First-principles data

Hf4C3N in Pm-3m / r2SCAN / imaginary part of the interband dielectric function at 3 eV: 8.5 / imaginary part of the interband dielectric function at 5 eV: 8.3
Sr2CaPd7Pt2 in R-3m / r2SCAN / average volume per atom: 19 Å³/atom
Na₂Hf₂ZrS₆ in C2/m, #12 / r2SCAN / formation energy per atom: -1.8 eV/atom
V4WPt5 in P4/mmm / r2SCAN / average volume of vanadium atoms by Bader partitioning: 10.0 Å^3 / average volume of tungsten atoms by Bader partitioning: 13.3 Å^3 / average volume of platinum atoms by Bader partitioning: 18.4 Å^3
PdPt₃Cu₂ in Fddd, #70 / r2SCAN / real part of the dielectric function at 633 nm: -16 / imaginary part of the dielectric function at 633 nm: 23
orthorhombic MnP in Pnma, #62 / r2SCAN / reflectance (λ = 450 nm): 45 % / reflectance (λ = 550 nm): 49 % / reflectance (λ = 633 nm): 50 % / reflectance (λ = 650 nm): 49 %
CaAg₂Sn in Fm-3m, #225 / r2SCAN / N(E_F) with SOC: 0.21 per eV per atom
Ba₃Ga₂As₄ in C2/c, #15 / r2SCAN+rVV10 / electron DOS effective mass: 0.97 m0 / effective conduction band density of states (300 K): 2.4e+19 per cm³ / spacing of the two lowest CBs: 0.08 eV / m_h*: 0.42 m0 / hole DOS effective mass: 0.65 m0 / effective DOS N_v (T = 300 K): 1.3e+19 per cm³